With DFT-LDA, we obtain for a (110)-oriented Ti3Cu2Ga surface (P4/mmm) (5.9 Å slab) (remark: doubtful: it includes the strain energy of another functional's geometry) a surface energy of 2.0 J/m².
With r2SCAN meta-GGA, we obtain for a (100)-oriented V3W2Mo3 surface (Immm) (7.7 Å slab) a surface energy of 3.6 J/m².
Calculations on a (10-10)-oriented CdGa2HfO6 surface (P-3m1) (11.9 Å slab) with GAM (remark: doubtful: it includes the strain energy of another functional's geometry) yield a surface energy of 0.1 J/m².
With EAM (force field), we obtain for the (10-11) surface of W6Fe7 (R-3m) (12.0 Å film) a surface energy of 2.9 J/m².